Calculated properties

Formula  System  Theory  Remark  Infrared intensity I_⊥ (per cell, field perpendicular to the surface plane) [km/mol]
OH-terminated α-cristobalite SiO₂(101) with 4.9 single Si-OH groups per nm²  band of the Si-O stretch of OH bonded to Hf and Si (one mode per cell) at the reacting site before the step O-HfI3* + NH3 → O-HfI2(NH2)* + HI (earlier: HfI4 binds at O-H and loses I as HI), 1.6 nm² per periodic cell  rev-vdW-DF2  not checked against measurements; less sure, as it couples to atoms that were held  48